Simulation summary

diamond cubic Si, complex of a carbon interstitial defect and substitutional antimony, charge 0, spin 1/2, about Cs symmetry, nucleus: Si with 4 Si at 2.34 to 2.36 Å, 5.69 Å from the atom with the most spin, mean of 2 alike | DD-PBE0 on HSE06 geometries | net unpaired spin inside the atomic Voronoi polyhedron 0.011 electrons
gas-phase dissociative electron attachment e⁻ + SnH(OMe)2 → Sn(OMe)2 + H⁻ | CCSD(T)//ωB97X-D3(BJ) (remark: not checked against measurements) | reaction threshold energy from thermochemistry at 0 K 0.14 eV
H2* → 2 H* on EtCp-precovered Ir(111) (2.5 EtCp/nm²), 1.61 nm² of surface per periodic cell | harmonic transition-state theory on RPBE//rev-vdW-DF2 (remark: it may split as it lands; the saddle is mainly another motion than the bond's breaking) | log10 of the rate constant of the forward reaction in s⁻¹ at 200 °C 4.3 | log10 of the rate constant of the forward reaction in s⁻¹ at 300 °C 5.6 | log10 of the rate constant of the forward reaction in s⁻¹ at 400 °C 6.5
freestanding (011)-oriented monoclinic Hf0.5Zr0.5O2 (P21/c) thin film with a thickness of 4 cation layers, bare, with alternating planes of hafnium and zirconium | r²SCAN on r²SCAN+rVV10 geometries (remark: not checked against measurements) | E_surf (mean of both faces) 1.60 J/m2 | excess energy over the monoclinic bulk crystal (space group P21/c) 938.7 meV per cation | magnitude of the vacuum-level offset between the two faces 0.00 eV
the reaction Ta(C2H5)Br4* → TaBr4* + C2H5* on Al-terminated Al3Ta(110) | harmonic transition-state theory on optB88-vdW//rev-vdW-DF2 (remark: the same calculation in rev-vdW-DF2 missed its lab check on barriers; the barrier may be too low, as DFT didn't follow the whole path) | log10 of the rate constant of the forward reaction in s⁻¹ at 200 °C 11.2 | log10 of the rate constant of the forward reaction in s⁻¹ at 300 °C 11.5 | log10 of the rate constant of the forward reaction in s⁻¹ at 400 °C 11.7 | log10 of the reverse rate coefficient in s⁻¹ per surface site at 300 °C, for unit coverages of the reacting species 1.2
bare W(110), reaction [S]* + AlCl3 → Cl* + [S]AlCl2* at a full inhibitor layer of butanethiol (bound by BuSH → C4H9* + S* + ½ H2; 2.7 per nm²), 1.48 nm² cell | r²SCAN+rVV10 (remark: an unconfirmed saddle) | Bader partial charge on the reacting W atom in the transition-state structure 0.30 e | Bader partial charge on the reacting S atom in the transition-state structure -1.20 e | Bader partial charge on the reacting Al atom in the transition-state structure 2.40 e | Bader partial charge on the reacting Cl atom in the transition-state structure -0.72 e
an isolated pair of neutral S and W atoms, lowest electronic state found, head-on collision, by centre-of-mass energy | scalar-relativistic PBE0 (remark: not checked against measurements) | distance of closest approach at 1000 eV 0.580 angstrom | distance of closest approach at 3000 eV 0.410 angstrom
a shorted capacitor of wurtzite Al0.67Sc0.33N (0001) between Al(111) electrodes, 8 cation planes thick, ordered alloy with zigzag chains of the rarer cation, fcc Al strained to fit the film, abrupt single-domain model, with 1/3 H added for each outermost cation at its top interface, polarized away from the top interface, at the interface that the polarization points toward | r²SCAN+rVV10 (remark: not checked against measurements; an electrode reconstructed) | interplanar distance from the film's interfacial cation layer to the nearest electrode plane 2.70 angstrom | interface-plane rumpling on the electrode side 0.07 angstrom | area-normalized Bader charge of the adjacent half-electrode -2.92 e/nm² | ⟨q_Bader⟩ of the film's outermost N atoms -2.24 e | maximum height of the film's N atoms above its outermost cation plane -0.51 angstrom